[r2SCAN] silicon (No. 227), uniaxial strain ⊥ (110), zero transverse strain: ΔV/V0 at 1.2% tensile strain = 1.2 %, ΔV/V0 at 3% tensile strain = 3.0 %, ΔV/V0 at 6% tensile strain = 6.0 %, ΔV/V0 at 9% tensile strain = 9.0 %, ΔV/V0 at 12% tensile strain = 12.0 %, ΔV/V0 at 15% tensile strain = 15.0 %
[r2SCAN] aluminum nitride (No. 186), wurtzite, uniaxial tension along [2-1-10], all other stress components relaxed: ΔV/V0 at 15% tensile strain = 4.4 %, ΔV/V0 at 16.5% tensile strain = 3.8 %, ΔV/V0 at 17% tensile strain = 3.4 %, ΔV/V0 at 17.5% tensile strain = 3.0 %, ΔV/V0 at 17.8% tensile strain = 2.2 %